{"formula": "reaction Ru(tmm)(CO)3* + O* → Ru(CO)3* + CH2C(CH2)CH2O* on Ru(0001)", "case": "tmm: trimethylenemethane", "xc": "harmonic transition-state theory on RPBE//rev-vdW-DF2", "remark": "DFT didn't follow the whole path", "log10 of the forward rate constant in s⁻¹ (200 °C, per site at unit coverages)": -8.3, "log10 of the forward rate constant in s⁻¹ (300 °C, per site at unit coverages)": -4.6, "log10 of the forward rate constant in s⁻¹ (400 °C, per site at unit coverages)": -2.0, "log10 of the backward rate constant in s⁻¹ (300 °C, per site at unit coverages)": -1.6}